We ran PBE on Li4Br3Cl (Pm-3m) and found that its LiCl–LiBr mixing energy (Fm-3m endmembers as reference) is 10.42 meV/atom.